Computed values

The reaction O-WF5* + HCOOH → O-WF4(O2CH)* + HF (co-reactant's ligand exchange; following O-H* + WF6 → O-WF5* + HF; the grafted W is bonded to one O of the surface) on α-cristobalite SiO2(101) surface with 4.9 single silanol groups/nm² (1.63 nm² cell) was studied in HSE06-D3(BJ)//r2SCAN+rVV10, where its computed thin-slab band gap including surface states before the reaction equals 4.51 eV, its highest occupied orbital energy E_HOMO of the unreacted slab (vacuum level at zero) equals -9.41 eV, its slab LUMO energy relative to vacuum before the reaction step equals -4.90 eV, its computed band gap Eg of the thin slab with surface states at the transition-state geometry equals 4.34 eV, its computed thin-slab band gap including surface states after the reaction and removal of any gaseous product equals 4.30 eV and its ε_HOMO of the product slab relative to the vacuum level after removal of any volatile product equals -9.19 eV.
Within HSE06-D3(BJ)//r2SCAN+rVV10, the etch step (*N)SiF3 + HF(g) + HF(g) → *NH + HF(g) + SiF4(g) (HF breaking the last Si-N back bond, with a second HF as the proton's relay; once the site has reacted with 2 HF) on amorphous Si3N4 substrate covered with NH2 at 4.3 per nm² and NH at 4.3 per nm² (at the Si that starts bonded to F at 1.57, F at 1.58, F at 1.59 and N at 1.68 Å, whose 1.68 Å bond breaks, 1.16 nm² cell) (remark: one patch of a glass that a learned potential made; one site of one small amorphous model; the reference surface relaxed to a lower form; the surface is metastable, as it has a lower form) is found to have a computed band gap of the thin slab before the reaction step, including surface states of 4.88 eV, a slab valence band maximum (VBM) including surface states, relative to vacuum, before reaction of -5.74 eV and a lowest unoccupied level of the slab relative to the vacuum level before reaction of -0.86 eV.